Simulation summary

DFT-r2SCAN predicts that hexagonal Sb3Ti5 in P6_3/mcm has a density ρ of 6.61 g/cm³, an E_compound − E_competing phases of 18 meV/atom, a cohesive energy of 4.43 eV per atom and an electronic density of states at the Fermi level N(EF) of 0.69 per eV per atom.